DFT results

HSE06 run on Bi substituting for As at the AlAs/GaAs(001) heterointerface, 1.56·10¹⁴ at./cm² finished: energy relative to the main interface site (in place of As, in the interior of GaAs) = 0.00 eV, energy relative to the main interface site (in place of As, in the third atomic layer of GaAs) = 0.00 eV, energy relative to the main interface site (in place of As, in the interior of AlAs) = 0.33 eV
r2SCAN run on substitutional Sn impurity (Al or Ga site) at the AlN/GaN(0001) interface, 2.85·10¹⁴ at./cm² finished: energy relative to the main interface site (in place of Ga, in the interior of GaN) = -0.15 eV, energy relative to the main interface site (in place of Ga, in the fifth atomic layer of GaN) = -0.06 eV, energy relative to the main interface site (in place of Ga, in the third atomic layer of GaN) = 0.00 eV, energy relative to the main interface site (in place of Ga, in the first atomic layer of GaN) = 0.17 eV, energy relative to the main interface site (in place of Al, in the second atomic layer of AlN) = 0.26 eV, energy relative to the main interface site (in place of Al, in the interior of AlN) = 0.27 eV
r2SCAN run on N in place of Ge or Si at the interface of Ti5Si3(0001) on Si0.5Ge0.5(111), 1.88×10¹⁴ per cm² (remark: another sort of site lies lower; the contact is strongly strained; a lone dopant may differ; an idealized interface; this method failed its lab check) finished: energy relative to the main interface site (in place of Si, in the second atomic layer of Ti5Si3) = 0.00 eV, energy relative to the main interface site (as an interstitial, in the interior of Ti5Si3) = -1.36 eV, energy relative to the main interface site (in place of Si, in the interior of Ti5Si3) = 3.46 eV
r2SCAN run on Ga substituting for Si at the NiSi2(001)/Si(001) interface, 1.69·10¹⁴ at./cm² (remark: an idealized interface; this method failed its lab check) finished: energy relative to the main interface site (in place of Si, in the interior of Si) = 0.80 eV, energy relative to the main interface site (in place of Si, in the seventh atomic layer of Si) = 0.68 eV, energy relative to the main interface site (in place of Si, in the third atomic layer of Si) = 0.24 eV, energy relative to the main interface site (in place of Si, in the second atomic layer of Si) = 0.14 eV, energy relative to the main interface site (in place of Si, in the first atomic layer of Si) = 0.15 eV, energy relative to the main interface site (in place of Si, in the second atomic layer of NiSi2) = 0.00 eV